Simulation summary

PBE0-D3(BJ)//ωB97X-D3(BJ) gives the gas-phase ion-pair formation e⁻ + CrO2H(OiPr) → Cr(O)H(OiPr)⁺ + O⁻ + e⁻ (remark: not checked against measurements; the double hybrid and the other functionals disagree) a thermochemical threshold at 0 K of 11.89 eV.
CCSD(T)//ωB97X-D3(BJ) gives the gas-phase dissociative electron attachment e⁻ + MgCl(NHMe) → MgCl + NHMe⁻ (remark: not checked against measurements) a thermochemical threshold at 0 K of 2.77 eV.
ωB97M-V//ωB97X-D3(BJ) gives the gas-phase DEA reaction e⁻ + LaS → La⁻ + S (remark: not checked against measurements; an atom's spin-orbit lowering may be too small) a thermochemical threshold at 0 K of 5.39 eV.
r²SCAN-D4//ωB97X-D3(BJ) predicts that the gas-phase dissociative ionization e⁻ + SiCl(NHMe) → Si(NHMe)⁺ + Cl + 2 e⁻ (remark: not checked against measurements) has a thermochemical threshold at 0 K of 11.29 eV.
r²SCAN-D4//ωB97X-D3(BJ) predicts that the gas-phase dissociative ionization e⁻ + GeH2(NMe2) → GeH(NMe2)⁺ + H + 2 e⁻ (remark: not checked against measurements) has a thermochemical threshold at 0 K of 10.00 eV.
r²SCAN-D4//ωB97X-D3(BJ) gives the gas-phase dissociative ionization e⁻ + Cu(acac)2 → Cu(acac)⁺ + acac + 2 e⁻ (acac: acetylacetonato) (remark: not checked against measurements) a thermochemical threshold at 0 K of 10.72 eV.
ωB97M-V//ωB97X-D3(BJ) gives the gas-phase dissociative ionization e⁻ + SnH(vinyl) → SnH + C2H3⁺ + 2 e⁻ (remark: not checked against measurements) a thermochemical threshold at 0 K of 11.17 eV.
ωB97M-V//ωB97X-D3(BJ) gives the gas-phase dissociative ionization e⁻ + SiH2(nBu) → SiH(nBu)⁺ + H + 2 e⁻ (remark: not checked against measurements) a thermochemical threshold at 0 K of 10.29 eV.